Relaxed structures from a DFT study of interstitial N at the threading mixed (a+c) dislocation in AlN (P63mc)

They can include metastable forms and reference structures, such as a clean host or a free molecule. Learned potentials proposed many of the starting structures, and made any amorphous part.

The defect in the dipole's cell (Al336N337, charge +2, net moment 1 μB), relaxed in r2SCAN:
673
Lattice="18.421 -18.8895 1.8583 18.7425 18.8895 -2.6399 0 0 9.9566" pbc="T T T"
N 13.578 11.743 -1.645
N 22.896 11.656 -1.546
Al 27.478 7.244 -1.429
N 16.724 11.729 -1.43
N 19.841 11.691 -1.409
Al 25.934 9.861 -1.281
N 21.574 14.374 -1.267
N 15.418 14.479 -1.263
N 18.515 14.407 -1.21
Al 26.059 4.586 -1.063
Al 24.429 7.213 -1.093
Al 13.514 9.892 -1.099
Al 15.117 7.182 -0.98
Al 22.876 9.873 -1.002
Al 24.463 12.524 -1.022
N 20.403 17.096 -0.95
Al 23.029 4.523 -0.854
Al 18.263 7.204 -0.876
Al 21.366 7.2 -0.913
Al 16.669 9.9 -0.912
Al 19.794 9.888 -0.879
Al 15.174 12.624 -0.859
N 17.328 17.148 -0.911
Al 27.904 2.033 -0.773
Al 16.833 4.505 -0.795
Al 19.954 4.515 -0.774
Al 18.324 12.588 -0.761
Al 21.417 12.568 -0.811
Al 24.84 1.86 -0.694
Al 34.514 0.988 -0.613
Al 31.433 1.219 -0.627
Al 18.674 1.816 -0.586
Al 21.759 1.822 -0.617
Al 29.585 -0.496 -0.528
Al 17.054 15.326 -0.525
Al 20.105 15.283 -0.547
Al 26.633 -0.79 -0.428
N 31.864 4.674 -0.339
Al 18.932 18.013 -0.239
Al 9.442 0.449 -0.067
Al 33.41 3.706 -0.099
Al 28.546 -3.428 0.038
N 7.098 4.416 -0.007
Al 6.557 0.779 0.063
Al 3.504 0.869 0.077
N 30.297 -4.401 0.194
Al 13.174 -3.686 0.223
N 28.954 4.669 0.293
N 8.834 7.103 0.314
Al 5.432 3.537 0.397
Al 30.332 -6.34 0.546
N 10.375 4.271 0.486
N 27.424 7.263 0.45
N 10.396 9.92 0.49
N 8.716 -4.667 0.623
Al 8.621 3.428 0.61
N 25.889 9.888 0.603
Al 11.763 -6.372 0.694
Al 30.529 3.945 0.686
Al 7.191 6.203 0.709
N 11.963 7.118 0.671
N 7.17 -7.274 0.782
N 26.042 4.567 0.816
N 24.405 7.216 0.793
N 13.512 9.952 0.812
Al 29.002 6.428 0.861
N 15.124 7.191 0.93
N 22.845 9.892 0.889
N 24.406 12.565 0.865
Al 10.252 -9.018 0.959
Al 10.27 -3.872 0.986
N 32.698 -1.543 0.986
N 13.677 4.411 0.97
N 23.037 4.511 1.037
N 18.267 7.206 1.026
N 21.36 7.202 0.982
Al 27.464 9.019 1.025
N 16.663 9.921 0.993
N 19.776 9.905 1.019
N 15.141 12.657 1.04
N 27.958 1.967 1.107
N 16.852 4.492 1.112
N 19.97 4.504 1.126
Al 10.359 6.116 1.054
N 18.28 12.618 1.14
N 21.368 12.599 1.084
Al 8.742 -6.413 1.192
N 5.825 -4.575 1.166
N 24.869 1.833 1.203
Al 11.932 8.961 1.225
Al 32.583 -3.308 1.321
N 29.567 -0.538 1.333
N 34.53 1.04 1.294
N 31.47 1.339 1.263
N 12.501 1.61 1.329
N 15.604 1.76 1.311
N 18.698 1.799 1.315
N 21.786 1.803 1.283
Al 25.972 6.357 1.291
Al 27.606 3.76 1.366
Al 13.556 6.25 1.432
Al 24.404 8.991 1.363
Al 13.494 11.792 1.408
N 16.885 15.346 1.367
N 20.011 15.319 1.351
N 7.796 -1.968 1.499
N 20.513 -0.907 1.515
N 23.589 -0.893 1.489
N 26.641 -0.813 1.455
Al 12.159 3.434 1.545
Al 22.922 6.31 1.535
Al 15.081 9.014 1.487
Al 22.911 11.654 1.544
N 4.732 -1.835 1.614
N 11.32 -1.332 1.63
N 14.35 -0.997 1.628
N 17.433 -0.921 1.558
Al 24.604 3.644 1.623
Al 16.716 6.307 1.606
Al 19.838 6.308 1.635
Al 18.227 9.005 1.599
Al 21.333 8.989 1.557
Al 16.699 11.713 1.638
N 22.324 -14.387 1.718
N 19.207 -14.34 1.732
Al 7.386 -3.749 1.726
N 19.232 -3.616 1.738
N 22.323 -3.614 1.709
N 25.431 -3.579 1.747
Al 34.319 -0.767 1.675
Al 15.319 3.577 1.719
Al 21.542 3.613 1.742
Al 19.834 11.683 1.67
N 18.852 18.048 1.657
Al 31.315 -0.502 1.798
N 9.414 0.484 1.794
Al 26.474 1.032 1.847
Al 18.447 3.61 1.772
N 33.381 3.78 1.77
Al 15.235 14.423 1.792
Al 21.547 14.355 1.818
N 16.148 -14.276 1.883
N 20.93 -11.687 1.871
N 24.079 -11.735 1.933
N 19.425 -8.995 1.949
N 22.545 -9.02 1.928
N 17.837 -6.312 1.947
N 20.933 -6.318 1.862
N 24.056 -6.318 1.898
N 16.167 -3.637 1.851
Al 23.364 0.929 1.916
Al 29.641 1.507 1.933
Al 18.449 14.383 1.869
Al 18.855 -17.976 1.969
N 17.831 -11.649 1.964
Al 4.406 -3.644 1.99
N 28.545 -3.422 1.958
N 6.564 0.82 1.952
Al 14.125 0.83 2.007
N 3.52 0.897 1.975
Al 17.192 0.894 1.983
Al 20.274 0.907 1.961
Al 33.065 1.998 2.047
N 16.337 -8.985 2.116
N 25.69 -9.026 2.056
N 27.198 -6.26 2.071
N 13.148 -3.761 2.09
Al 28.251 -1.539 2.13
Al 20.369 17.072 2.126
Al 20.734 -15.295 2.223
N 14.762 -11.613 2.227
N 14.773 -6.345 2.17
Al 30.263 -4.283 2.21
Al 19.004 -1.804 2.194
Al 22.079 -1.795 2.159
Al 25.162 -1.742 2.153
Al 11.173 0.519 2.178
Al 17.289 17.118 2.161
Al 17.666 -15.255 2.302
Al 15.94 -1.828 2.273
Al 9.49 -1.497 2.336
Al 6.35 -1.017 2.285
N 5.456 3.575 2.304
Al 19.371 -12.581 2.449
Al 22.47 -12.618 2.427
N 13.262 -8.975 2.43
Al 17.728 -4.51 2.439
Al 20.792 -4.509 2.359
Al 23.888 -4.497 2.368
Al 12.898 -1.972 2.388
Al 3.256 -0.923 2.352
N 30.393 3.677 2.446
Al 20.975 -9.905 2.505
Al 19.395 -7.203 2.512
Al 22.491 -7.215 2.481
N 30.354 -6.159 2.458
Al 26.999 -4.43 2.463
N 8.641 3.441 2.502
Al 16.314 -12.536 2.631
N 11.72 -11.597 2.643
Al 17.894 -9.881 2.608
Al 24.095 -9.935 2.554
Al 25.624 -7.204 2.588
N 11.71 -6.343 2.573
Al 14.712 -4.555 2.64
N 7.224 6.23 2.618
Al 16.337 -7.207 2.678
Al 8.197 1.592 2.657
Al 5.118 1.744 2.667
Al 2.042 1.804 2.676
N 28.953 6.365 2.739
Al 27.232 -9.957 2.766
N 10.2 -8.994 2.84
N 10.14 -3.656 2.758
Al 31.951 4.591 2.78
Al 14.834 -9.856 2.862
Al 28.772 -7.128 2.888
N 27.42 8.985 2.907
Al 13.292 -12.476 3.012
Al 13.291 -7.209 2.994
N 10.416 6.128 2.976
N 8.684 -6.359 3.071
Al 11.699 -4.553 3.09
N 32.046 -3.514 3.058
Al 7.101 4.374 3.056
N 11.97 8.967 3.14
Al 11.784 -9.849 3.245
N 27.514 3.677 3.232
N 25.924 6.318 3.177
N 13.581 6.244 3.342
N 24.368 8.971 3.251
N 13.537 11.818 3.337
Al 10.259 -7.245 3.436
N 12.138 3.45 3.436
Al 29.072 4.631 3.41
N 22.884 6.284 3.429
Al 8.805 7.083 3.374
N 15.097 9.021 3.394
N 22.893 11.659 3.432
N 24.544 3.601 3.513
N 16.71 6.299 3.51
N 19.814 6.293 3.534
Al 27.478 7.246 3.549
N 18.221 9.011 3.502
N 21.312 8.983 3.452
Al 10.378 9.906 3.542
N 16.707 11.744 3.547
N 7.278 -3.662 3.591
N 34.215 -0.774 3.562
N 15.297 3.56 3.625
N 21.498 3.581 3.64
Al 10.412 4.288 3.568
N 19.833 11.697 3.569
Al 8.833 -4.623 3.742
N 31.284 -0.54 3.67
N 26.423 0.984 3.75
N 18.414 3.586 3.675
Al 11.944 7.114 3.731
Al 25.933 9.861 3.697
N 21.561 14.377 3.711
N 15.294 14.512 3.7
N 23.321 0.888 3.817
N 29.56 1.362 3.816
N 18.475 14.415 3.767
N 18.868 -17.949 3.87
Al 7.216 -7.252 3.88
N 4.321 -3.596 3.881
N 14.098 0.796 3.902
N 17.157 0.862 3.882
N 20.234 0.873 3.861
N 33.037 2.046 3.929
Al 26.056 4.592 3.914
Al 24.427 7.216 3.885
Al 13.504 9.921 3.856
N 28.207 -1.578 4.008
Al 13.652 4.446 4.03
Al 15.113 7.192 3.992
Al 22.874 9.875 3.976
Al 24.462 12.525 3.956
N 20.391 17.098 4.026
N 20.75 -15.268 4.125
N 18.966 -1.839 4.093
N 22.048 -1.831 4.06
N 25.14 -1.783 4.056
Al 32.618 -1.639 4.083
N 11.152 0.551 4.053
Al 23.025 4.527 4.123
Al 18.26 7.208 4.101
Al 21.364 7.203 4.065
Al 16.662 9.911 4.063
Al 19.791 9.892 4.097
Al 15.162 12.655 4.114
N 17.306 17.152 4.06
N 17.668 -15.224 4.198
N 15.9 -1.868 4.168
N 9.429 -1.386 4.237
N 6.284 -0.961 4.188
Al 27.894 2.053 4.197
Al 16.831 4.509 4.182
Al 19.952 4.517 4.204
Al 18.315 12.594 4.217
Al 21.413 12.57 4.167
N 19.369 -12.561 4.346
N 22.485 -12.592 4.33
Al 5.834 -4.596 4.265
N 17.688 -4.54 4.332
N 20.767 -4.532 4.258
N 23.884 -4.517 4.275
N 12.877 -2.027 4.266
N 3.185 -0.878 4.251
Al 31.43 1.242 4.348
Al 24.829 1.874 4.282
N 20.974 -9.895 4.405
N 19.374 -7.212 4.408
N 22.493 -7.219 4.385
N 27.03 -4.437 4.357
Al 34.505 0.989 4.37
Al 12.501 1.672 4.4
Al 15.585 1.788 4.386
Al 18.672 1.817 4.392
Al 21.755 1.824 4.361
Al 16.991 15.337 4.43
Al 20.087 15.285 4.426
N 16.294 -12.516 4.517
N 17.873 -9.875 4.5
N 24.116 -9.92 4.462
N 25.661 -7.198 4.504
N 14.651 -4.592 4.524
Al 26.592 -0.734 4.546
Al 29.564 -0.437 4.463
N 8.143 1.659 4.548
Al 17.396 -17.029 4.596
N 16.295 -7.222 4.567
Al 7.741 -2.043 4.599
Al 17.412 -0.897 4.636
Al 20.483 -0.887 4.593
Al 23.551 -0.864 4.568
N 1.987 1.844 4.574
N 5.071 1.791 4.565
N 31.865 4.675 4.642
N 14.793 -9.869 4.748
N 27.275 -9.944 4.681
Al 28.42 -3.284 4.749
Al 4.699 -1.867 4.693
Al 11.291 -1.213 4.726
Al 14.334 -0.956 4.704
Al 18.919 18.013 4.737
Al 19.248 -14.369 4.815
Al 22.347 -14.416 4.792
N 28.856 -7.086 4.825
Al 19.212 -3.598 4.818
Al 22.288 -3.594 4.785
Al 25.378 -3.543 4.82
N 13.238 -12.518 4.891
Al 20.944 -11.699 4.949
N 13.234 -7.239 4.878
Al 20.919 -6.307 4.939
Al 16.163 -3.611 4.937
Al 9.441 0.449 4.911
Al 33.411 3.709 4.882
Al 16.21 -14.308 4.975
Al 24.072 -11.749 5.003
Al 19.434 -8.992 5.03
Al 22.536 -9.019 5.002
Al 17.839 -6.3 5.031
Al 24.031 -6.305 4.969
N 11.614 -4.635 4.958
Al 6.555 0.778 5.041
N 7.096 4.415 4.971
Al 17.866 -11.66 5.051
N 11.736 -9.879 5.126
Al 25.668 -9.029 5.125
Al 27.176 -6.233 5.147
Al 3.5 0.868 5.055
Al 16.362 -8.983 5.205
Al 13.174 -3.685 5.201
Al 14.814 -11.636 5.321
N 10.201 -7.279 5.315
Al 14.793 -6.324 5.264
N 28.954 4.67 5.271
N 8.834 7.1 5.289
Al 5.431 3.536 5.374
N 27.425 7.262 5.428
Al 13.306 -8.985 5.525
N 10.373 4.269 5.463
N 10.408 9.911 5.453
N 8.715 -4.666 5.602
Al 8.62 3.426 5.587
N 11.964 7.111 5.649
N 25.891 9.887 5.581
Al 11.781 -11.621 5.742
Al 11.763 -6.372 5.672
Al 30.388 -6.176 5.695
N 30.356 -4.064 5.684
Al 30.527 3.94 5.662
Al 7.191 6.201 5.685
N 7.169 -7.273 5.76
N 26.041 4.567 5.794
Al 29.003 6.427 5.839
N 24.406 7.215 5.772
N 13.543 9.902 5.772
N 24.41 12.564 5.842
Al 10.252 -9.017 5.938
N 13.677 4.406 5.948
N 15.132 7.176 5.905
N 22.847 9.89 5.867
Al 10.269 -3.873 5.963
N 32.637 -1.589 5.985
N 23.036 4.511 6.015
Al 10.359 6.112 6.032
N 18.269 7.202 6.004
N 21.361 7.2 5.96
Al 27.465 9.019 6.003
N 16.671 9.912 5.971
N 19.781 9.901 5.996
N 15.187 12.66 6.026
N 5.82 -4.574 6.144
N 27.951 1.97 6.08
N 16.854 4.487 6.089
N 19.97 4.503 6.104
N 18.301 12.616 6.12
N 21.377 12.597 6.062
Al 8.742 -6.413 6.17
N 31.464 1.343 6.239
N 24.863 1.837 6.182
Al 11.942 8.949 6.2
Al 32.311 -3.38 6.287
N 29.547 -0.514 6.324
N 34.515 1.029 6.271
N 12.501 1.609 6.308
N 15.604 1.759 6.289
N 18.698 1.797 6.294
N 21.784 1.803 6.261
Al 27.606 3.762 6.345
Al 25.973 6.357 6.269
Al 24.406 8.99 6.341
N 20.043 15.322 6.325
N 16.976 15.357 6.333
N 26.612 -0.791 6.437
Al 13.558 6.243 6.409
Al 13.598 11.684 6.408
N 17.334 -16.998 6.492
N 7.794 -1.968 6.477
N 17.432 -0.921 6.536
N 20.511 -0.907 6.493
N 23.581 -0.892 6.466
Al 12.16 3.432 6.524
Al 22.923 6.309 6.514
Al 15.099 8.985 6.467
Al 21.337 8.986 6.535
Al 22.917 11.652 6.522
N 4.727 -1.835 6.592
N 11.32 -1.332 6.608
N 14.349 -0.998 6.606
Al 34.285 -0.788 6.643
Al 24.602 3.647 6.603
Al 16.72 6.299 6.585
Al 19.84 6.306 6.614
Al 18.235 8.998 6.577
Al 16.731 11.699 6.619
Al 19.847 11.677 6.649
N 18.872 18.051 6.635
N 22.323 -14.387 6.696
N 19.206 -14.34 6.71
Al 7.384 -3.749 6.703
N 19.232 -3.616 6.717
N 22.321 -3.613 6.688
N 25.429 -3.576 6.729
N 28.382 -3.353 6.654
Al 15.32 3.574 6.697
Al 21.542 3.613 6.72
N 20.93 -11.687 6.849
N 20.934 -6.318 6.84
N 16.168 -3.638 6.83
Al 31.298 -0.501 6.778
N 9.413 0.483 6.773
Al 26.467 1.049 6.836
Al 18.448 3.608 6.751
N 33.379 3.776 6.752
Al 15.408 14.43 6.785
Al 18.5 14.383 6.841
Al 21.565 14.354 6.795
Al 18.849 -17.978 6.948
N 16.148 -14.275 6.861
N 24.079 -11.734 6.912
N 17.831 -11.648 6.943
N 19.426 -8.994 6.927
N 22.547 -9.019 6.906
N 17.837 -6.312 6.926
N 24.062 -6.316 6.875
N 29.684 -3.755 6.888
N 6.563 0.819 6.93
Al 20.273 0.907 6.94
Al 23.361 0.93 6.895
Al 29.639 1.521 6.919
N 25.695 -9.024 7.035
Al 4.4 -3.643 6.967
Al 14.125 0.829 6.985
N 3.516 0.897 6.952
Al 17.191 0.894 6.962
Al 33.06 1.994 7.027
N 16.337 -8.985 7.094
N 14.774 -6.345 7.148
N 27.225 -6.243 7.061
N 13.149 -3.761 7.068
Al 22.075 -1.794 7.14
Al 25.149 -1.737 7.136
Al 28.213 -1.481 7.11
Al 17.32 17.12 7.137
Al 20.385 17.072 7.104
Al 20.733 -15.296 7.201
N 14.762 -11.613 7.206
Al 19.003 -1.804 7.173
Al 11.172 0.518 7.156
Al 17.664 -15.255 7.281
Al 20.791 -4.509 7.338
Al 23.884 -4.496 7.349
Al 15.94 -1.828 7.251
Al 9.49 -1.497 7.313
Al 6.348 -1.018 7.263
Al 3.251 -0.923 7.329
N 5.454 3.573 7.281
Al 19.371 -12.581 7.428
Al 22.47 -12.618 7.405
N 13.263 -8.975 7.409
Al 17.728 -4.51 7.418
Al 12.897 -1.972 7.366
N 30.387 3.665 7.424
Al 20.976 -9.905 7.484
Al 24.097 -9.934 7.532
Al 19.396 -7.203 7.49
Al 22.494 -7.215 7.459
Al 26.97 -4.429 7.478
N 8.64 3.439 7.479
Al 16.315 -12.536 7.609
N 11.72 -11.596 7.621
Al 17.894 -9.881 7.586
Al 25.631 -7.203 7.563
N 11.711 -6.343 7.551
N 30.48 -6.232 7.617
Al 14.712 -4.555 7.619
Al 8.196 1.591 7.635
Al 5.116 1.743 7.645
N 7.22 6.223 7.594
Al 27.238 -9.962 7.736
Al 16.337 -7.207 7.656
N 10.142 -3.656 7.735
Al 2.039 1.803 7.653
N 28.952 6.361 7.718
Al 14.834 -9.856 7.84
N 10.201 -8.995 7.818
Al 31.946 4.587 7.757
Al 28.795 -7.163 7.882
N 27.42 8.983 7.885
Al 13.292 -12.475 7.991
Al 13.291 -7.209 7.973
N 8.686 -6.36 8.048
Al 7.099 4.37 8.034
N 10.414 6.121 7.955
Al 11.7 -4.553 8.068
N 11.97 8.954 8.12
Al 11.784 -9.849 8.224
N 32.318 -3.457 8.172
N 27.515 3.662 8.214
N 25.925 6.313 8.155
N 24.37 8.968 8.229
N 13.583 6.238 8.32
Al 10.26 -7.245 8.414
Al 30.768 -4.477 8.363
N 12.139 3.447 8.415
Al 29.07 4.626 8.39
N 22.887 6.281 8.408
Al 8.798 7.071 8.352
N 15.104 9.001 8.379
N 21.315 8.98 8.43
N 34.253 -0.768 8.532
N 24.548 3.593 8.494
Al 10.412 4.284 8.547
N 16.714 6.292 8.49
N 19.816 6.29 8.513
N 18.226 9.004 8.48
Al 10.355 9.859 8.528
N 7.283 -3.662 8.568
N 31.309 -0.568 8.648
N 15.298 3.558 8.604
N 21.5 3.578 8.619
Al 8.836 -4.623 8.72
N 26.441 0.954 8.739
N 18.416 3.584 8.654
Al 11.945 7.105 8.71
N 18.862 -17.95 8.848
N 20.237 0.871 8.84
N 23.327 0.883 8.796
N 29.562 1.325 8.796
Al 7.219 -7.253 8.858
N 4.332 -3.596 8.857
N 14.099 0.795 8.88
N 17.159 0.861 8.861
N 33.036 2.037 8.909
N 22.054 -1.831 9.04
N 25.15 -1.794 9.035
N 28.26 -1.712 8.999
Al 32.679 -1.65 9.03
N 11.153 0.551 9.031
Al 13.653 4.442 9.01
N 20.747 -15.269 9.103
N 15.901 -1.868 9.147
N 18.969 -1.839 9.071
N 17.664 -15.227 9.175
Al 5.841 -4.597 9.243
N 20.771 -4.532 9.237
N 12.878 -2.027 9.245
N 9.431 -1.386 9.216
N 6.289 -0.961 9.165
N 3.195 -0.876 9.229
N 19.368 -12.562 9.324
N 22.483 -12.594 9.307
N 17.689 -4.54 9.311
N 23.896 -4.519 9.254
N 20.973 -9.896 9.383
N 24.111 -9.925 9.439
N 19.373 -7.212 9.386
N 22.49 -7.22 9.362
N 27.085 -4.441 9.38
Al 12.501 1.671 9.379
Al 15.586 1.787 9.364
N 16.293 -12.517 9.496
N 17.872 -9.876 9.478
N 16.295 -7.222 9.545
N 25.646 -7.207 9.474
N 14.651 -4.592 9.503
Al 23.562 -0.868 9.549
N 8.145 1.66 9.526
N 5.074 1.792 9.543
Al 17.387 -17.034 9.572
Al 7.744 -2.044 9.577
Al 17.413 -0.898 9.614
Al 20.487 -0.888 9.572
N 1.992 1.845 9.552
N 27.262 -9.969 9.653
N 14.792 -9.871 9.727
Al 4.705 -1.867 9.67
Al 11.291 -1.214 9.704
Al 14.335 -0.957 9.683
Al 19.246 -14.37 9.793
Al 22.346 -14.417 9.77
N 28.787 -7.197 9.777
Al 19.214 -3.599 9.796
Al 22.295 -3.596 9.764
Al 25.398 -3.548 9.806
N 13.235 -12.521 9.869
Al 20.942 -11.7 9.927
N 13.234 -7.239 9.856
Al 20.918 -6.307 9.917
Al 24.028 -6.309 9.948
N 11.615 -4.635 9.936
Al 16.164 -3.612 9.915
Al 16.209 -14.31 9.954
Al 24.07 -11.753 9.98
Al 17.864 -11.661 10.03
Al 19.433 -8.993 10.008
Al 22.534 -9.021 9.98
Al 17.838 -6.3 10.009
N 11.736 -9.881 10.105
Al 25.662 -9.038 10.101
Al 27.163 -6.272 10.124
Al 16.362 -8.983 10.184
Al 14.793 -6.324 10.243
Al 14.813 -11.638 10.3
N 10.201 -7.28 10.293
Al 13.305 -8.986 10.504
Al 11.78 -11.623 10.721
N 17.34 -16.996 11.468
